[r2SCAN meta-GGA] Ba2CaIrO6 (Fm-3m), at 600 K: third-order force as a percentage of the second-order force for classical thermal displacements = 24, % of heat-carrying phonon scattering from 4ph processes = 46, coherence contribution to lattice thermal conductivity in percent = 25
[r2SCAN meta-GGA] Cu₂ZnSiTe₂S₂ (#42), temperature: 600 K: third-order force as a percentage of the second-order force for classical thermal displacements = 29, % of heat-carrying phonon scattering from 4ph processes = 26, coherence contribution to lattice thermal conductivity in percent = 6
[r2SCAN+U] ZnNiAlO₄ (#15), temperature: 600 K: third-order force as a percentage of the second-order force for classical thermal displacements = 20, % of heat-carrying phonon scattering from 4ph processes = 6, coherence contribution to lattice thermal conductivity in percent = 6
[r2SCAN+rVV10] AgAlSnSe₄ (#82), temperature: 300 K: third-order force as a percentage of the second-order force for classical thermal displacements = 19, % of heat-carrying phonon scattering from 4ph processes = 19, coherence contribution to lattice thermal conductivity in percent = 3
[r2SCAN+U] Zn₂Mn₃O₈ (#186), temperature: 600 K: third-order force as a percentage of the second-order force for classical thermal displacements = 19, % of heat-carrying phonon scattering from 4ph processes = 8, coherence contribution to lattice thermal conductivity in percent = 9
[r2SCAN meta-GGA] BaCaSn (#62), temperature: 600 K: third-order force as a percentage of the second-order force for classical thermal displacements = 27, % of heat-carrying phonon scattering from 4ph processes = 17, coherence contribution to lattice thermal conductivity in percent = 13
[r2SCAN meta-GGA] Al₄SnO₇ (#31), temperature: 300 K: third-order force as a percentage of the second-order force for classical thermal displacements = 14, % of heat-carrying phonon scattering from 4ph processes = 9, coherence contribution to lattice thermal conductivity in percent = 4
[r2SCAN meta-GGA] BaAl₂Si₂O₈ (#15), temperature: 300 K: third-order force as a percentage of the second-order force for classical thermal displacements = 14, % of heat-carrying phonon scattering from 4ph processes = 13, coherence contribution to lattice thermal conductivity in percent = 32
[r2SCAN+U] Sr₃LaMnCrO₈ (#38), temperature: 300 K: third-order force as a percentage of the second-order force for classical thermal displacements = 13, % of heat-carrying phonon scattering from 4ph processes = 9, coherence contribution to lattice thermal conductivity in percent = 6
[r2SCAN meta-GGA] NaYO₂ (#15), temperature: 600 K: third-order force as a percentage of the second-order force for classical thermal displacements = 21, % of heat-carrying phonon scattering from 4ph processes = 26, coherence contribution to lattice thermal conductivity in percent = 24
[r2SCAN meta-GGA] Zr₃O₃N₂ (#8), temperature: 600 K: third-order force as a percentage of the second-order force for classical thermal displacements = 18, % of heat-carrying phonon scattering from 4ph processes = 10, coherence contribution to lattice thermal conductivity in percent = 12
[r2SCAN+rVV10] wurtzite AlSb, temperature: 300 K: third-order force as a percentage of the second-order force for classical thermal displacements = 17, % of heat-carrying phonon scattering from 4ph processes = 22, coherence contribution to lattice thermal conductivity in percent = 0.00